2H-MoS2 (P63/mmc), Sn on S's site / DD-RSH-CAM / lowest stable charge state q -2 e
h-BN, Pd at an interstitial site / HSE06 (remark: a lower state may be missing; this method missed its lab check) / lowest stable charge state q -2 e